1. AlGaP2Se8 in C2: PBE+D3(BJ) theoretical widest gap near the Fermi level 0.944 eV, theoretical gap between filled and empty levels 0.944 eV
2. Cd6SSe5 in P3m1, As_Se center (site 3 of 5), 1/15 substitution: optB88-vdW substitution energy 1.98 eV
3. (110)-oriented ThPdSn surface in F-43m, d_slab = 7.1 Å: r²SCAN work function 3.54 eV
4. GaAl2P3 in P3m1, Hg_Ga center, 1/4 substitution: SCAN theoretical widest gap near the Fermi level 1.483 eV, theoretical gap between filled and empty levels 0.000 eV
5. Zn3SSeTe in Cm: LDA electron effective mass 0.09 m_e
6. α-cristobalite GeO2 in P41212: PBE0 theoretical band gap 6.07 eV [measured: GeO2 (rutile, P42/mnm): band gap 4.68 eV]
7. (110)-oriented chalcopyrite cadmium tin diarsenide surface in I-42d, d_slab = 6.5 Å: PBEsol theoretical smallest direct gap 0.551 eV [measured: bulk CdSnAs2 (chalcopyrite, I-42d): band gap 0.26 eV (0 K)]
8. SnSi3Ge4 in I-42m, neutral Ge_i center, vs. pure elements, 32 atoms/cell: PBEsol formation energy 3.06 eV
9. CoB in Pnma, (001) surface, 3.9 Å film: LDA (remark: doubtful: it includes the strain energy of another functional's geometry) surface energy 3.69 J/m2
10. (0001)-oriented trititanium aluminide surface in P63/mmc, d_slab = 6.9 Å: LDA theoretical band gap 0.00 eV [measured: bulk Ti3Al (P63/mmc): band gap 0 eV (metallic, no gap)]
11. GeSSe in P3m1, sheet, 1 layer: r²SCAN (remark: doubtful) ionization potential 5.85 eV
12. Hf2S3Se in Cm: rVV10 (remark: without LO-TO splitting) highest zone-center phonon 311 cm-1
13. (11-20)-oriented MgZnPI surface in P3m1, d_slab = 6.4 Å: PBE ionization potential 5.19 eV
14. indium monoantimonide: PBE lattice constant a 6.629 Å, density 5.394 g/cm³, mean distance to the nearest neighbour 2.870 Å, shortest distance between two atoms 2.870 Å [measured: a = 6.48 Å (300 K), density 5.79 g/cm³ (single crystal, 298 K)]
15. AlGa3P4 in P-43m: PBE theoretical widest gap near the Fermi level 1.619 eV, theoretical gap between filled and empty levels 1.619 eV
16. (10-10)-oriented Ti2HfCN2 surface in P-3m1, d_slab = 5.4 Å: PBEsol theoretical band gap 0.00 eV